TiNa2Br6 (R-3), gap: G0W0
functional: the Bethe-Salpeter equation (on r2SCAN's bands)
BSE-calculated electron–hole binding energy of the lowest-lying spin-singlet exciton: 1.150 eV
singlet–triplet energy gap ΔE_ST: 168.6 meV